Computed values

[r2SCAN+rVV10] Cu2HgI3Cl in Cm: E(VB) − E(VB−1) = 0.01 eV